First-principles data

the aqueous cleavage of the Si-O bond of Si(OSiH3)(OH)2-OSiH3 (a cluster model of SiO2) by H2F3⁻ (3 further explicit waters, etchant at 1 mol/L, associative path) was studied in ωB97M-V/C-PCM//B3LYP-D4 (remark: this method missed its lab check), where its G_rel of the reactant complex (RC) at 25 °C, with the infinitely separated reactants set to zero equals 14.3 kJ mol⁻¹, its Gibbs free energy of the first transition state (Si-F bond formation) relative to the separated reactants at 25 °C equals 57.5 kJ mol⁻¹, its ΔG(INT) vs. separated reactants (adduct, 25 °C) equals 35.7 kJ mol⁻¹, its ΔG_TS2 (Si-O breaking + 2 H transfers, T = 25 °C, relative to the free reactants) equals 41.6 kJ mol⁻¹ and its product-complex free energy at 25 °C, referenced to the free reactants equals 16.7 kJ mol⁻¹.
Within ωB97M-V/SMD//B3LYP-D4, HF-induced splitting of Si(CH2SiH3)(OH)2-NHSiH3 (SiCN model cluster) at its Si–N bond under aqueous conditions (3 additional explicit water molecules, 1 M etchant, associative mechanism) (remark: this method missed its lab check) is found to have a G_rel of the reactant complex (RC) at 25 °C, with the infinitely separated reactants set to zero of 33.1 kJ mol⁻¹, a Gibbs free energy of the first transition state (Si-F bond formation) relative to the separated reactants at 25 °C of 52.0 kJ mol⁻¹, a ΔG(INT) vs. separated reactants (adduct, 25 °C) of -7.1 kJ mol⁻¹, a ΔG(isolated reactants → transition state 2) for cleavage of the Si–N bond at 25 °C of -5.8 kJ mol⁻¹ and a product-complex free energy at 25 °C, referenced to the free reactants of -35.3 kJ mol⁻¹.
HF2⁻-induced splitting of SiF3-GeH3 (SiGe model cluster) at its Si–Ge bond under aqueous conditions (3 additional explicit water molecules, 1 M etchant, associative mechanism) was studied in LC-ωPBE-D3(BJ)/SMD//B3LYP-D4 (remark: this method missed its lab check), where its G_rel of the reactant complex (RC) at 25 °C, with the infinitely separated reactants set to zero equals 25.3 kJ mol⁻¹, its Gibbs free energy of the first transition state (Si-F bond formation) relative to the separated reactants at 25 °C equals 27.1 kJ mol⁻¹, its Gibbs energy change from the separated reactants to the first intermediate (adduct) at 25 °C equals -7.1 kJ mol⁻¹, its ΔG(separated reactants → TS2) for Si–F bond formation with transfer of H at 25 °C equals 13.8 kJ mol⁻¹, its ΔG of the second intermediate vs. separated reactants (adduct, 25 °C) equals -0.8 kJ mol⁻¹ and its ΔG‡ for Si-Ge bond cleavage via TS3 measured from the separated reactants at 25 °C equals 52.9 kJ mol⁻¹.
Within ωB97M-V/SMD//B3LYP-D4, H3PO4-induced splitting of GaF2(H2O)-OGa(OH)2(H2O) (Ga2O3 model cluster) at its Ga–O bond under aqueous conditions (3 additional explicit waters, etchant concentration 1 mol/L, via initial coordination of the entering group to the metal) (remark: this method missed its lab check; includes the metal's uptake of water; the metal may hold too few waters; forms with a further bridge, which can be much lower, were left out) is found to have a G_rel of the reactant complex (RC) at 25 °C, with the infinitely separated reactants set to zero of -23.1 kJ mol⁻¹, a Gibbs free energy of the first transition state (Ga-O bond formation) relative to the separated reactants at 25 °C of 0.6 kJ mol⁻¹, a free energy of intermediate 1 (bond not yet cleaved, new ligand other than water bound to the metal) at 25 °C with respect to the separated reactants of -27.3 kJ mol⁻¹, a relative Gibbs energy of TS2 (3 H transfers, 25 °C, separated reactants = 0) of -20.9 kJ mol⁻¹, a relative Gibbs energy ΔG of INT2 (bond uncleaved, incoming non-water group bound to the metal, 25 °C, separated reactants as zero) of -57.5 kJ mol⁻¹ and a ΔG‡ for Ga-O bond cleavage via TS3 measured from the separated reactants at 25 °C of -13.9 kJ mol⁻¹.